CsRbFeH₄ (I4̄m2) / PBEsol+SOC (remark: doubtful: it includes the strain energy of another functional's geometry) / ΔE_mix vs. I4/mmm Cs₂FeH₄ and I4/mmm Rb₂FeH₄: 4.954 meV atom⁻¹